| Formula | Space group | System | Method | Remark | Result |
|---|---|---|---|---|---|
| solid Mn(CO)5I | - | molecular crystal, space group Cmcm, 2 formula units per primitive cell | r²SCAN-D4//rev-vdW-DF2 | the same calculation in rev-vdW-DF2 missed its lab check on differences between like compounds; melting and decomposition are ignored; this method overstates metal-organics' vapor pressures, on average over tenfold | decimal logarithm of the saturated vapour pressure in Pa at -50 °C -0.8; decimal logarithm of the saturated vapour pressure in Pa at 0 °C 2.2; decimal logarithm of the saturated vapour pressure in Pa at 25 °C 3.3; decimal logarithm of the saturated vapour pressure in Pa at 50 °C 4.2; sublimation point at 1 Torr 272 K |
| am-InGaZnO4 | - | Ga atom (with a share of the trapped electrons; neighbours O at 1.86, 1.89 and 1.91 Å; nearest metal Ga at 2.53 Å; 1.38 Å from the defect) at an O vacancy (charge 0; the missing O was bonded to 2 Ga and 1 Zn; nearest metals Ga at 1.4 Å, Ga at 1.5 Å, Zn at 2.8 Å, In at 2.9 Å and In at 3.4 Å) | r²SCAN ΔSCF | not checked against measurements; a learned potential made the glass; includes a lasting rearrangement of the glass | gallium 2p core-level binding energy minus its mean value in the film without defects -0.54 eV |
| NiAl | Pm-3m | free-standing 1.21 nm thick (110) film, 6 atomic layers, with 8.6 H atoms/nm² adsorbed in an ordered layer on the top face, 300 K, current along [1-10] | PBEsol on rescaled r²SCAN geometries | not checked against measurements | ballistic electrical conductance per unit transverse length 11.7 G₀/nm; ballistic conductance per unit cross-sectional area 0.744 ×10¹⁵ S/m²; ballistic conductance per unit area normalised by its bulk value 0.721; ratio of electrical conductivity to that of the bulk for a common constant relaxation time 0.579; ballistic conductance ratio G/G_clean (same crystallographic direction) 0.836 |
| otherwise H-covered Si(001)-2×1 | - | reaction B2H6(g) → BH3* + BH3(g) (dissociative adsorption) at the two atoms of one dimer (bare Ge and bare Ge), 2.36 nm² cell | r²SCAN+rVV10 | the saddle covers only part of the step | transition-state interatomic distance of the B–Ge bond made in the reaction 2.53 angstrom; TS bond length of the B–B bond that is cleaved 1.88 angstrom; TS bond length of the shorter of the two B–H bonds that are cleaved 1.34 angstrom; transition-state interatomic distance of the B–H bond broken in the reaction, larger of two values 1.77 angstrom; lower bound on the size of the imaginary frequency along the reaction coordinate at the TS 338 cm⁻¹ |
| amorphous multicomponent oxide with In, Ga and Zn cations in a mole ratio of 1:2:1 | - | O atom (bonded to 1 In, 1 Ga and 1 Zn; 2.92 Å from the defect) at an O vacancy (charge 0; the missing O was bonded to 1 In, 2 Ga and 1 Zn; nearest metals In at 1.4 Å, Ga at 1.8 Å, Zn at 2.5 Å, Ga at 2.5 Å and Ga at 3.5 Å) | DFT-r2SCAN | not checked against measurements; a learned potential made the glass; with the core hole its sign may differ | initial-state oxygen 1s core-electron binding energy minus its mean value in the film without defects -0.25 eV; initial-state chemical shift of the O 1s XPS binding energy from the same atom's defect-free value 0.20 eV |
| gas-phase Cl-loss channel [GeCl3]⁺ → [GeCl2]⁺ + Cl | - | - | ωB97M-V//ωB97X-D3(BJ) | not checked against measurements | dissociation energy at 0 K 3.53 eV |
| bare (110) face of molybdenum | - | tetraisopropoxohafnium adsorbed, supercell area of 1.54 nm² | r²SCAN+rVV10 | - | change in the cell's dipole moment on adsorption (positive if its positive end points outward) 1.14 e Å; Φ(with adsorbate) − Φ(without adsorbate) -1.37 eV; zero-point energy (ZPE) contribution to the adsorption energy -0.05 eV; harmonic adsorption entropy at 250 °C and 1 bar -282 J/(mol K) |
| TaN (tantalum mononitride) | P-6m2 | isolated 0.72 nm thick (0001) slab, 5 atomic layers, Ta-terminated on both sides, ordered N adlayer of 6.7 atoms/nm² on the top surface | RPBE on rescaled r²SCAN geometries | - | Fermi-level DOS normalized per conductor atom 0.519 states/(eV atom) |
| amorphous Si3N4 film surface with NH2 and NH site densities of 4.3 and 4.3 nm⁻², respectively | - | reaction [C2H2N3]* + Hf(NMe2)4 → NMe2* + [C2H2N3]Hf(NMe2)3 (Hf(NMe2)4 = tetrakis(dimethylamido)hafnium) at a full inhibitor layer of 1,2,4-triazole (bound by triazole + NH2* → C2H2N3* + NH3; 3.4 per nm²), supercell area of 1.16 nm² | optB88-vdW//r²SCAN+rVV10 | not checked against measurements; its edge-sharing tetrahedra may be unusually reactive; one patch of a glass that a learned potential made; the slab has a lower form | apparent barrier (transition state vs. separated reactants) 0.44 eV; reaction barrier from the adsorbed state 1.78 eV; ΔE_rxn (separated reactants → adsorbed products) -2.03 eV; reaction energy from the separated reactants to the separated products -0.86 eV |
| bare Ru(0001) versus amorphous HfO2 with 6.7 OH per nm² | - | initial uptake of tetrakis(dimethylamido)hafnium after the inhibitor iodoethane (100 Pa; a full layer wherever it stays), precursor at 10 Pa | transition-state theory on rev-vdW-DF2//r²SCAN+rVV10 (no better than guessing on published processes) | this method missed its lab check on sticking probabilities; first steps on ideal surfaces, not a film's selectivity; one patch of a glass that a learned potential made; this approach missed its lab check on selectivity; uptake on HfO2 may be too high; uptake on Ru(0001) may be too high | log10(R_Ru(0001)/R_HfO2) for uptake at 150 °C -9.5; log10(R_Ru(0001)/R_HfO2) for uptake at 250 °C -9.7; log10(R_Ru(0001)/R_HfO2) for uptake at 350 °C -9.7 |
| amorphous In-Ga-Zn oxide (In:Ga:Zn = 4:2:3) | - | 16 Ga atoms, defect-free, quenched sample 4 | DFT-r2SCAN | such values missed their lab check; a learned potential made the glass | average magnitude of the ⁷¹Ga quadrupole coupling constant C_Q over all Ga atoms 17.7 MHz; average magnitude of C_Q(⁷¹Ga) for the 11 Ga atoms bonded to 4 O 20.0 MHz; average magnitude of C_Q(⁷¹Ga) for the 5 Ga atoms bonded to 5 O 12.6 MHz |
| Si32P4O74 supercell representing PSG with Si/P = 8 | - | one Xe atom | r²SCAN+rVV10 | not checked against measurements; the glass is a bond-switching model; in some cells the gas only turns or shifts at the saddle, or counted from a lower form of the glass | median percolation barrier for permeation through 5 glass cells, each measured from the free gas 2.31 eV; permeation activation energy EP including zero-point energy (highest point of the easiest path across the glass, gas-phase reference, 5-cell median) 2.33 eV; overall diffusion barrier along the optimal minimum-energy path (MEP) through the glass, referenced to the lowest-energy site (5-cell median) 2.34 eV; E_diff incl. ZPE (top of easiest path through the glass vs. lowest site, median of 5 cells) 2.35 eV |
| amorphous MoO3, OH coverage 4.1 nm⁻² (native MoOx model) | - | MoCl5 adsorbed on a full inhibitor layer of 3-hexyne (bound by hexyne + H* → C6H11*; 2.7 per nm²), 1.46 nm² supercell, gas pressure 10 Pa | transition-state theory on optB88-vdW//r²SCAN+rVV10 | not checked against measurements; one patch of a glass that a learned potential made; with estimated vibrations | base-10 logarithm of the equilibrium fractional coverage of the intact adsorbate at 400 °C, without reactions -7.8 |
| the reaction BOC(CH3)(CHC(CH3)(O))* → acac* + B* on Co(0001) | - | acac: acetylacetonate | rev-vdW-DF2 | not checked against measurements | reaction energy for separately adsorbed reactants and products 0.76 eV |
| W | Im-3m | (3 3 -2) surface, unreconstructed, vicinal to (110) | LDA on rescaled PBEsol geometries | not checked against measurements | workfunction 4.5 eV |
| amorphous SiO2 with 4.1 OH per nm², carrying the product of Ru(chd)(CO)3 → Ru(chd)(CO)2* + CO | - | H2 adsorbed, supercell area of 1.45 nm² | transition-state theory on ωB97M-V//r²SCAN+rVV10 | not checked against measurements; one patch of a glass that a learned potential made; the precursor's own reaction is doubtful; the slab has a lower form | 150 °C rate constant for desorption as the intact molecule, as log10(k/s⁻¹) 12.7; 250 °C rate constant for desorption as the intact molecule, as log10(k/s⁻¹) 12.6; 350 °C rate constant for desorption as the intact molecule, as log10(k/s⁻¹) 12.4; 450 °C rate constant for desorption as the intact molecule, as log10(k/s⁻¹) 12.4 |